GdBrCl2 (C2/m)
functional: r2SCAN+rVV10
largest atomic magnetic moment: 6.95 μB
magnetisation μ0M: 0.00 T
energy by which FM order is favored over the best competing order: -2 meV per magnetic atom

OsPtSi (Pnma, No. 62), (101) surface
functional: r2SCAN
work function Φ: 5.07 eV